lead cadmium tin sulfide (PbCdSn$_2$S$_4$) (C2/m) by r2SCAN -> crystallographic density D$_x$ 5.801 g/cm³, mean nearest-neighbour distance 2.684 Å, lattice parameter a 13.50 Å, length of lattice vector b 4.109 Å, lattice parameter c 7.198 Å, β angle of the conventional unit cell 100.7 deg